Simulation summary

According to derived from Berry phases for the Born charges (r²SCAN+U+rVV10), hexagonal WVSe2S2 (P-6m2, #187) has a ⟨Z*⟩(W) of -0.44 e. According to r²SCAN+rVV10, an orthorhombic ordered Cs2BeSn0.5Ge0.5Te4(001) slab (F222, #22) has a surface energy per unit area of 0.14 J m⁻². At the DEVSIM on a coarser mesh, from AMSET on HSE06's bands level, monoclinic lead selenide PbSe3 (P21/m, #11) (remark: with a gap too narrow to bar tunnelling) shows a NMOS drive current in the ring oscillator of 911 μA/μm and an Ion of the ring oscillator's p-type transistor of 885 μA/μm. At the r²SCAN+rVV10 level, an orthorhombic barium tin sulfide Ba3SnS(100) slab (Pnma, #62) shows an ionisation energy of 1.84 eV. When BiB3O6 (C2) is measured, the refractive index is 1.757 (single crystal, at 1064 nm, least principal value, 298 K). According to r²SCANh, of the electrons alone, at long wavelengths, α-bismuth triborate (C2, #5) has a birefringence Δn of 0.155 and a refractive index n of 1.791. According to r²SCAN, monoclinic AuSbS2 (P21/c, #14) has an atomic volume of 28.6 Å³ per atom. According to r²SCAN, BeBCN3 (P63/m) has a modulus of rigidity of 75 GPa and a tensile modulus of 186 GPa. At the r²SCAN+U level, tetragonal tristrontium tungstate (Sr3WO6) (I41/a, #88) shows a mass per unit volume of 6.29 g/cm3 and a formation energy with respect to competing phases of -30 meV atom⁻¹. According to r²SCAN+rVV10, tetragonal lanthanum thorium gallium arsenide LaTh4GaAs4 (I4/m, #87) has an atomic volume of 27.7 Å³ per atom. At the r²SCAN+U+rVV10 with independent particles and r²SCAN+U+rVV10's gap level, orthorhombic calcium copper oxide CaCuO2 (Cmcm, #63) shows an electronic contribution to the relative permittivity at the independent-particle level of 5.35. At the r²SCAN level, a rhombohedral Mg-Rh-Al compound Mg3Rh4Al(11-20) slab (R-3m, #166) shows a workfunction of 4.38 eV. According to HSE06, Na3GaF6 (Ia-3) has a calculated minimum direct band gap of 8.02 eV, a mass per unit volume of 3.16 g/cm3 and a formation energy with respect to competing phases of 20 meV atom⁻¹. According to r²SCAN+rVV10, triclinic Sn3Ca9Si4O16I8 (P1, #1) has a mass per unit volume of 4.11 g/cm3 and an energy of cohesion of 5.26 eV/atom. According to r²SCAN, ordered chalcopyrite zinc tin phosphide has a highest principal lattice thermal conductivity (LTC) at 300 K from an r2SCAN phonon BTE calculation of 38.68 W m⁻¹ K⁻¹. At the HSEsol level, orthorhombic ScHgCsSeS2 (Cmcm, #63) shows a calculated band gap Eg of 2.53 eV. According to r²SCAN, a hexagonal lithium titanium antimonide Li2Ti3Sb3(10-11) slab (P63/mcm, #193) has a workfunction of 4.24 eV.